DFT results

titanium disilicide (TiSi2) in Cmcm, Nb incorporated on the Si sublattice (NbSi), most favorable crystallographically distinct site by PBEsol on r2SCAN geometries (remark: not checked against measurements) -> solution energy (against bulk Nb and bulk Si) 1.23 eV
non-crystalline ZnSnO3, one H2O molecule, lowest-energy site in one cell, centered 2.42 Å from the nearest atom of the pristine glass, shortest contact H–O 1.71 Å by PBE0-D3(BJ) on r2SCAN+rVV10 geometries (remark: not checked against measurements; a learned potential made the glass; for the intact gas, which may also react with the glass; the energy may include a settling of the glass; a lower site may be missing) -> solution energy (from the free gas, negative if bound) -0.35 eV
titanium diboride (TiB2) in P6/mmm, Os incorporated on the B sublattice (OsB), rich limits from the elemental reference phases or the onset of spontaneous vacancy formation, neglecting secondary compound phases by RPBE on r2SCAN geometries (remark: not checked against measurements; may not be converged with the cell's size) -> solution energy (Ti-rich, Os from bulk Os) 6.33 eV, solution energy (B-rich, Os from bulk Os) 7.88 eV
non-crystalline SnO2, one Kr atom, lowest-energy site in one cell, centered 2 Å from the nearest atom of the pristine glass, shortest contact Kr–O 2.74 Å by r2SCAN+rVV10 (remark: not checked against measurements; a learned potential made the glass; bonds of the glass change) -> solution energy (from the free gas, negative if bound) 2.33 eV, zero-point correction to the solution energy 0.02 eV
TiAl in P4/mmm, interstitial He, most stable site, He taken from He gas by r2SCAN+rVV10 on rescaled r2SCAN geometries (remark: not checked against measurements; run without spin, though r2SCAN would give the crystal moments) -> solution energy (without zero-point energy) 3.53 eV, solution energy (with zero-point energy from r2SCAN) 3.64 eV
single Sr impurity in porous organosilicate glass (SiCOH) with methyl groups numbering two-thirds of the Si atoms, charge state q = +2, electron chemical potential at midgap, average over the cells' most stable sites by r2SCAN+rVV10 on r2SCAN geometries (remark: not checked against measurements; the glass is a bond-switching model) -> solution energy (against bulk Sr) -1.23 eV, solution energy (against a free Sr atom) -3.21 eV
an extra Be atom in amorphous Ru50Ti50, relaxed from the largest voids, mean over sites by r2SCAN (remark: not checked against measurements; a learned potential made the glass; the glass settled further at some sites) -> solution energy (against bulk Be) -0.08 eV, solution energy at the easiest hop's saddle (against bulk Be) 0.77 eV
an extra Co atom in amorphous As2Se3, charge 0, mean over cells' lowest sites by r2SCAN+rVV10 on r2SCAN geometries (remark: not checked against measurements; a learned potential made the glass; the guest binds to a flaw of the glass in some cells) -> solution energy (against bulk Co) -0.26 eV, solution energy (against a free Co atom) -5.15 eV